Calculated properties

r2SCAN ΔSCF on r2SCAN+rVV10 geometries run on a-HfO₂ (6.7 OH/nm²), surface Hf atom (bonded to 6 O, and to Cl of the adsorbate; 3.1 Å below the adsorbate-free surface's top heavy atom) beside the adsorbed product of the step O-H* + O-HfCl3* → (O)2HfCl2* + HCl (earlier: HfCl4 binds at O-H and loses Cl as HCl), coverage 0.84 × 10¹⁴ cm⁻² (remark: its lab check passed, but had no case like this; one small patch, and a learned potential made the glass; the product may have lower forms; less sure for a transition metal in a compound) finished: core-level Hf 4f7/2 binding-energy shift (relative to the substrate's own line) = 0.42 eV, initial-state part of the Hf 4f7/2 shift (relative to the substrate's own line) = 0.37 eV, final-state (screening) part of the Hf 4f7/2 shift (relative to the substrate's own line) = 0.05 eV
r²SCAN run on 4H-carborundum, Si(C)-Va(C) complex, hk configuration on C sites, total magnetic moment 0 μ_B for q = 0 and 1 μ_B for q = -1 (remark: such barriers missed their lab check, and real ones can be far lower) finished: classical capture barrier from the configuration-coordinate curves (electron capture at charge 0) = 0.01 eV, Marcus capture barrier (electron capture at charge 0) = 0.01 eV, Marcus capture barrier (hole capture at charge -1) = 1.60 eV
ωB97X-D3(BJ) run on the product complex of the gas-phase protolysis Ru(acac)2(CO)2 + HCl → Ru(acac)Cl(CO)2 + Hacac, singlet; Hacac: acetylacetone (enol), acac: acetylacetonate finished: entropy at 298 K and 1 bar relative to the separated reactants = -132.5 J/(mol K), total Hirshfeld charge on the first reactant's atoms = 0.21 e
HSE06 run on O vacancy near the interface of orthorhombic HfO₂(100) on amorphous Al₂O₃, o-HfO₂, d = 2.1 Å from interface 2, 3 Hf neighbours (remark: one site in one model; this method missed its lab check; includes rebonding) finished: vertical level above valence band of orthorhombic HfO2 (charge +2 to +1) = 5.08 eV, relaxation energy after the vertical transition (charge +2 to +1) = 1.44 eV, vertical level above valence band of orthorhombic HfO2 (charge +1 to +2) = 2.06 eV, relaxation energy after the vertical transition (charge +1 to +2) = 1.58 eV, mass-weighted displacement ΔQ between the charge states (+2/+1) = 7.4 amu^½ Å
GGA-PBEsol run on one Ag adatom on the Cu(100) surface biaxially compressed by 3% (remark: the same calculation in r2SCAN+rVV10 missed its lab check on metal adatoms) finished: adsorption energy from the free atom (negative if bound) = -2.762 eV
rev-vdW-DF2 run on W_4 on clean rutile TiO₂(110), most stable configuration found, no reaction with the surface (remark: the same calculation in r2SCAN+rVV10 missed its lab check; depends on the slab's thickness) finished: energy per atom relative to the bulk metal = 2.65 eV, binding energy per atom against free atoms (positive if bound) = 6.08 eV
HSE06 run on sapphire (aluminium oxide), Cl(O)-F(O) complex, charge -1, spin 1/2, about C1 symmetry, nucleus: Cl with 4 Al at 2.20 to 2.43 Å and 1 F at 2.37 Å, part of the defect, 2.43 Å from the atom with the most spin (remark: this charge is never the stable one) finished: quadrupole coupling eQVzz/h of ³⁵Cl = 15.4 MHz, field-gradient asymmetry η = 0.50, net spin on the atom (in its Voronoi cell) = 0.023 electrons, net s spin on the atom (in its PAW sphere) = 0.002 electrons, net p spin on the atom (in its PAW sphere) = 0.005 electrons, net d spin on the atom (in its PAW sphere) = 0.006 electrons
r²SCAN run on Ga₂O₃ with an amorphous structure, Ga atom (bonded to 4 O; 3.39 Å from the defect) (the higher in shift of 2 such) at interstitial H (charge -1; as a hydroxyl; nearest metals Ga at 2.4 Å, Ga at 2.6 Å, Ga at 3.0 Å, Ga at 3.4 Å and Ga at 3.4 Å) (remark: not checked against measurements; a learned potential made the glass; metals trap two of the electrons; includes a lasting rearrangement of the glass; without the cell's charged background, about 0.2 eV higher per unit of positive charge; with the core hole its sign may differ) finished: initial-state Ga 1s binding-energy shift (relative to its element's mean in the defect-free film) = -0.08 eV, initial-state Ga 1s binding-energy shift (relative to the same atom without the defect) = 0.02 eV
HSE06 on r2SCAN geometries run on Se-doped 3C-SiC (F-43m) with 3.12% of the Si sites substituted (1.5×10²¹ cm⁻³), ordered neutral dopants, r2SCAN lattice parameters of the pristine host, site symmetry -43m, spin-orbit coupling neglected (remark: not checked against measurements; another form is close in energy, and other methods may prefer it) finished: shift of the valence band edge on doping (aligned at the host's cores) = -0.092 eV, spectral weight kept by the valence band edge = 99 %, share of the valence band edge on Se = 0.5 %, shift of the conduction band edge on doping (aligned at the host's cores) = -0.205 eV, spectral weight kept by the conduction band edge = 98 %, share of the conduction band edge on Se = 7.2 %
optB88-vdW//rev-vdW-DF2 run on surface dissociation step SiCl₃CH₂CHCH₂* + * → SiCl₂CH₂CHCH₂* + Cl* on Co/Si-terminated CoSi₂(110) (remark: not checked against measurements) finished: reaction energy (each species adsorbed separately) = -0.90 eV
PBEsol ΔSCF on r2SCAN geometries run on Ti₃AlC(001)/amorphous HfO₂/Ti₃AlC(001), added O atom (bonded to 1 Al at 1.84 Å and 4 Ti at 2.03 to 2.08 Å; 4.0 Å into the electrode from the electrode's outer plane) at interstitial O (4.0 Å into the electrode from the electrode's outer plane) in a stack (remark: atoms' shifts narrowly missed their lab check; one small model of the interface; the stack's own moments are left out; the shift's zero is unsure by a few tenths of an eV; includes this model's interface dipole) finished: core-level O 1s binding-energy shift (relative to the mean line 3 to 5.5 Å from the metal in the amorphous HfO2 without the defect) = 0.33 eV, initial-state part of the O 1s shift (relative to the mean line 3 to 5.5 Å from the metal in the amorphous HfO2 without the defect) = 0.80 eV, final-state (screening) part of the O 1s shift (relative to the mean line 3 to 5.5 Å from the metal in the amorphous HfO2 without the defect) = -0.47 eV
LAK on r2SCAN geometries run on non-crystalline In-Zn oxide of metal composition In:Zn = 1:2, O atom (bonded to 1 In and 3 Zn; 3.16 Å from the defect) at an O vacancy holding two H (charge +2; as one H on metal and a hydroxyl; the missing O was bonded to 2 In and 2 Zn; nearest metals Zn at 1.9 Å, In at 2.4 Å, Zn at 2.7 Å, In at 2.7 Å and Zn at 3.1 Å) (remark: such values missed their lab check; a learned potential made the glass) finished: quadrupole coupling C_Q of ¹⁷O = -2.33 MHz
RPBE//rev-vdW-DF2 run on HI* dissociation to H* + I* on I-precovered (6.5 nm⁻²) Al-terminated Al₃Ta(110), 1.4 nm² surface supercell (remark: not checked against measurements; the surface itself rearranges; the layer rearranges into a lower form than its reference; the layer rearranges into a higher form than its reference, and a lower one may exist; an adsorbed state may be short-lived; the layer has a lower arrangement that the search missed; the products may have a lower form, or attract) finished: reaction energy (each species adsorbed separately) = 0.38 eV
PBEsol on r2SCAN geometries run on bare Mo(110), one impact of a neutral 25 eV Xe atom, incident along the normal, aimed at a point 0.1 Å from the highest Mo atom, on a line that passes 0.10 Å from Mo at the top and 1.47 Å from Mo 2.1 Å below the top, slab at 0 K, at the moment of the greatest force on the projectile (remark: not checked against measurements; one trajectory, not a mean) finished: potential energy (relative to the slab at rest and the projectile far away) = 11.03 eV
r2SCAN+rVV10 run on α-cristobalite SiO₂(101) surface with 4.9 single silanol groups/nm², reaction O-WF5* + H2Se → O-WF4(SeH)* + HF (co-reactant's ligand exchange; following O-H* + WF6 → O-WF5* + HF; the grafted W is bonded to one O of the surface), 1.63 nm² surface cell finished: highest occupied level of the slab (before the step, relative to vacuum) = -8.51 eV, lowest unoccupied level of the slab (before the step, relative to vacuum) = -5.16 eV, change in the cell's outward dipole (at the transition state, from the surface before the step) = -0.41 e Å
r2SCAN-D4/SMD//B3LYP-D4 run on Si–N bond cleavage by aqueous OH⁻ in the silicon nitride cluster model Si(NH₂)₂F-NHSiH₃, associative attack at 1 molar etchant, with 6 more water molecules included explicitly (remark: this method missed its lab check) finished: Gibbs energy of the reactant complex relative to the separated reactants (25 °C) = 22.3 kJ/mol, Gibbs energy of the first transition state relative to the separated reactants (Si-O forms and H transfer, 25 °C) = 40.9 kJ/mol, Gibbs energy of the first intermediate relative to the separated reactants (adduct, 25 °C) = -17.6 kJ/mol, Gibbs energy of the second transition state relative to the separated reactants (H transfer, 25 °C) = 9.6 kJ/mol, Gibbs energy of the second intermediate relative to the separated reactants (adduct, 25 °C) = 11.0 kJ/mol, Gibbs energy of the product complex relative to the separated reactants (25 °C) = -55.9 kJ/mol
ωB97X-D3(BJ) run on the transition state of the gas-phase oxidative addition Ir(hfac)(CO)2 + NH3 → IrH(hfac)(NH2)(CO)2, singlet path; hfac: hexafluoroacetylacetonate finished: N-H distance (breaking bond) = 1.51 Å, N-H Mayer bond order (breaking bond) = 0.37, Ir-N distance (forming bond) = 2.04 Å, Ir-N Mayer bond order (forming bond) = 0.69, Ir-H distance (forming bond) = 1.63 Å, Ir-H Mayer bond order (forming bond) = 0.63
harmonic transition-state theory on r2SCAN+rVV10//rev-vdW-DF2 run on reaction Ru(CH2CHCHCH2)(PhEt)* → Ru(PhEt)* + CH2CHCHCH2* on Ru(0001) precovered with 5.0 O per nm², 1.59 nm² cell, PhEt: ethylbenzene (remark: the same calculation in rev-vdW-DF2 missed its lab check on clean surfaces' barriers; a pose with a barely broken bond is lower; an adsorbed state may be short-lived; the barrier may be far too high, as the path may not begin at the reactant's lowest pose; DFT didn't follow the whole path; may be too fast, as any rise to the separated fragments isn't counted) finished: log10 of the forward rate constant in s⁻¹ (200 °C) = 0.3, log10 of the forward rate constant in s⁻¹ (300 °C) = 2.8, log10 of the forward rate constant in s⁻¹ (400 °C) = 4.5
r2SCAN molecular dynamics run on fluorinated m-ZrO₂(1̄11) (18.0 F/nm²), recoil ejection of F from the surface, F atom 0.86 Å below the topmost atom, with 2 F-Zr bonds to the surface, 8.146 eV recoil along the outward surface normal, 1.33 nm² cell, 0 K, single trajectory finished: greatest force pulling the F back = 3.82 eV/Å, rise of the F at the greatest force = 0.63 Å, angle of its flight from the normal (as the F comes clear) = 15 degrees, kinetic energy of its lateral motion (as the F comes clear) = 0.10 eV, kinetic energy of the slab (as the F comes clear) = 0.62 eV, largest displacement in the slab (as the F comes clear) = 0.68 Å
LAK on r2SCAN geometries run on amorphous Ga-Zn oxide (Ga:Zn = 2:1), O atom (bonded to 2 Ga and 1 Zn; 3.02 Å from the defect) at interstitial H (charge -1; as a hydroxyl; nearest metals Zn at 2.3 Å, Ga at 2.4 Å, Ga at 2.5 Å, Zn at 2.6 Å and Ga at 3.3 Å) (remark: such values missed their lab check; a learned potential made the glass; it may ionize in a larger cell; metals trap two of the electrons) finished: quadrupole coupling C_Q of ¹⁷O = 4.96 MHz
HSE06 ΔSCF on r2SCAN geometries run on low-density amorphous InGaZnO₄ (5.24 g/cm³), metal atom (of those within 4 Å) whose 1s level changes most at an O vacancy (charge +2) (remark: not checked against measurements; a learned potential made the glass; without the cell's charged background, about 0.2 eV higher per unit of positive charge; some sites aren't minima in HSE06; most sites include a lasting rearrangement of the glass) finished: core-level Zn 2p binding-energy shift (relative to its element's mean in the defect-free film, mean over 21 sites where that is Zn) = 0.63 eV, core-level Zn 2p binding-energy shift (relative to its element's mean in the defect-free film, lowest of 21 sites where that is Zn) = -0.80 eV, core-level Zn 2p binding-energy shift (relative to its element's mean in the defect-free film, highest of 21 sites where that is Zn) = 1.35 eV, core-level Zn 2p binding-energy shift (relative to its element's mean in the defect-free film, mean over the 12 sites where it's bonded to 3 O) = 0.85 eV
PBEsol + harmonic transition-state theory on rescaled r2SCAN geometries and vibrations run on tantalum nitride (Ta₅N₆) (P6₃/mcm), diffusion of interstitial F, along the fastest direction [001], p(F₂) = 1 bar, assuming a dilute solution and no compound formation (remark: not checked against measurements; the real crystal is probably full of vacancies, unlike this ideal one; one saddle of the network is mostly a move of host atoms, with an assumed prefactor) finished: log10 of the permeability in atoms/(m s) (100 °C) = -18.1, log10 of the permeability in atoms/(m s) (400 °C) = -2.3, log10 of the permeability in atoms/(m s) (800 °C) = 5.1
HSE06 on r2SCAN geometries run on GaAs (gallium(III) arsenide) (F4̄3m), Ni_Ga substitutional defect at a 30° Shockley partial with As core, Burgers vector 1/6⟨112⟩, line along ⟨110⟩, glide plane (111), core structure: glide set, with its core atoms paired along the line, one defect per 16.0 Å of line (remark: not checked against measurements) finished: most stable charge state (at the core, Fermi level at mid-gap) = -1 e, most stable charge state (in the bulk, Fermi level at mid-gap) = -1 e, transition level above the bulk valence band (0/-1, in the bulk) = 0.11 eV, transition level above the bulk valence band (-1/-2, in the bulk) = 1.26 eV
r2SCAN+rVV10 run on clean Si(001)-2×1, band of the symmetric Sn-H stretch of SnH2 bonded to Ge (one mode per cell) at the reacting site after the step SnH4(g) → SnH3* + H* (at neighbouring atoms of two dimers in one row (bare Si and bare Ge)), 2.4 nm² cell (remark: the product may have lower forms) finished: harmonic wavenumber = 1870 cm-1, anharmonic wavenumber (Morse estimate) = 1804 cm-1, harmonic wavenumber with D in place of H = 1326 cm-1